Simulation summary

Te solute at the Σ5(210)[001] STGB in fcc Ag, solute swapped for an Ag atom 0.4 Å from the plane of the boundary, one per 0.75 nm² of boundary area / r²SCAN (remark: this method missed its lab check; may depend strongly on the coverage) / E_seg relative to a substitutional site in bulk Ag (negative if bound) -0.45 eV